First-principles data

Formula; Space group; Case; Functional; Remark; Result; lab value
Al2NP; R3m, No. 160; -; SevenNet-l3i5+D3(BJ) (machine-learned potential); -; "shear modulus (Hill average) 35.75 GPa; Young's modulus (Hill average) 96.80 GPa; elastic constant C11 184.0 GPa; elastic constant C12 99.60 GPa; elastic constant C13 60.45 GPa; elastic constant C33 186.9 GPa"; -
Sn2CGe (11-20); R3m, No. 160; 5.9 Å thick film; LDA; -; surface energy 0.53 J/m²; -
SnGe2Sb2Te6; Cm, No. 8; neutral Sb self-interstitial (Sb_{i}), vs. pure elements, 33 atoms/cell; r2SCAN+rVV10; doubtful: it includes the strain energy of another functional's geometry; formation energy 1.51 eV; -
SiGeN2O; P21, No. 4; F-for-O substitution (FO), x_F = 25%; PBEsol+D3(BJ); -; "calculated widest gap near the Fermi level 1.605 eV; calculated gap between filled and empty levels 0.466 eV"; -
WGeSi; C2/m; In substituting for Ge, 1 in 12; r²SCAN; -; "lattice constant a 8.679 Å; lattice constant b 3.276 Å; lattice constant c 6.570 Å; mean distance from the doped site to its 10 nearest neighbours 2.751 Å; change in volume per atom 1.286 %"; -
Mg2Ir5NiB2; P4/mbm, No. 127; -; LDA; -; density of states within about 0.4 eV of the Fermi level 0.625 states/eV per atom; -
ordered Sn0.5Ge0.1Si0.4; Cm, No. 8; neutral Si vacancy (VSi) (next to 3 Ge and 1 Sn), vs. pure elements, 30 atoms/cell; PET-OMAD-S (machine-learned potential); -; formation energy -0.51 eV; -
AuCuSn2; P-3m1, No. 164; -; WC; -; formation energy -0.07 eV per atom; -
ilmenite zinc tin trioxide (0001); -; 14.3 Å thick film; PET-OMat-S (machine-learned potential); -; surface energy 0.35 J/m²; -
RbCuBr3; Pbcn, No. 60; -; r²SCAN; not the ground state; calculated band gap 0.29 eV; -
ordered In0.75Al0.25N; Cm, No. 8; -; LDA; -; calculated band gap 0.49 eV; -
4H-carborundum; -; N-for-C substitution (NC) (site 2 of 2), on 1 of 16 sublattice sites; HSE06; -; "calculated widest gap near the Fermi level 2.217 eV; calculated gap between filled and empty levels 0.000 eV"; SiC (4H, P63mc): band gap 3.28 eV (p-type)
Li2CuMoWO8; P1, No. 1; neutral Li vacancy (VLi) (site 2 of 2), vs. pure elements, 26 atoms/cell; GGA-PBE; doubtful; formation energy 4.51 eV; -
ordered Hf1.75Ti0.25CN; Pmm2, No. 25; W-for-Hf substitution (WHf) (site 5 of 5), on 1 of 14 sublattice sites; WC; doubtful: it includes the strain energy of another functional's geometry; substitution energy 3.46 eV; -
SiGe; Cm; neutral Si-on-Ge antisite (site 1 of 6), 36-atom cell, Si-rich; GGA-PBEsol; -; formation energy 0.23 eV; -
CsSrBr3; Pnma; (001) surface, 8.1 Å film; GGA-PBEsol; -; surface energy 0.21 J/m²; -
Cs4SnPbCl12; P4/mmm, No. 123; -; PBE+D3(BJ); doubtful: it includes the strain energy of another functional's geometry; energy of mixing from Cs2PbCl6 and Cs2SnCl6 in the Fm-3m structure -0.027 meV/atom; -
Ga3As2Sb; Imm2, No. 44; Fe-for-Ga substitution (FeGa) (next to 2 As and 2 Sb), x_Fe = 6.67%; GGA-PBEsol; -; "lattice constant a 4.045 Å; lattice constant b 12.36 Å; lattice constant c 5.880 Å; mean distance from the doped site to its 4 nearest neighbours 2.423 Å; change in volume per atom -1.113 %"; -
PtNi6; C2/m, No. 12; -; LDA; -; shortest distance between two atoms 2.388 Å; -
orthorhombic copper germanium selenide (010); Imm2, No. 44; 5.9 Å thick film; r²SCAN; doubtful: it includes the strain energy of another functional's geometry; surface energy 0.34 J/m²; -
SnSiO4; Cmmm; -; LDA; doubtful: it includes the strain energy of another functional's geometry; formation energy -2.41 eV per atom; -
boron monoarsenide (BAs); P-6m2, No. 187; sheet, 3-layer; GGA-PBE; -; electron affinity 4.24 eV; -
Au4O3S3 (100); C2, No. 5; 8.6 Å thick film; GGA-PBEsol; -; ionization potential 5.89 eV; -
rocksalt lithium fluoride (001); -; 9.8 Å thick film; HSE06+D3(BJ); -; calculated band gap 8.44 eV; bulk LiF (Fm-3m): band gap 13.7 eV (single crystal, direct)
PdAu; R-3m, No. 166; -; EAM (force field); -; volume 15.8 Å³ per atom; -
MnP-type nickel monosilicide (001); Pnma, No. 62; 11.0 Å thick film; GGA-PBE; -; work function 4.40 eV; NiSi (Pnma): work function 4.82 eV
W2Mo (010); Fmmm, No. 69; 4.5 Å thick film; EAM (force field); -; surface energy 2.42 J/m²; -
Pd4Ni2Sn3; Amm2, No. 38; -; r²SCAN; -; volume 16.2 Å³ per atom; -
Ca2As (100); I4/mmm, No. 139; 4.6 Å thick film; GGA-PBE; -; surface energy 0.41 J/m²; -
nickeline (nickel monoarsenide); -; (11-20) slab, 3.6 Å thick film; GGA-PBE; -; surface energy 0.54 J/m²; -
InGa2As2Sb; Cm; Si substituting for Ga, under -1% of biaxial strain in the (001) plane (on the ordered crystal's own axes), 1 in 10; MACE-MPA-0 (machine-learned potential); -; substitution energy 0.98 eV; -
cadmium(II) selenide (CdSe); -; (110) film, around 9 angstroms thick, outermost selenium swapped out for tellurium; HSE06@PBE; -; calculated smallest direct gap 1.858 eV; -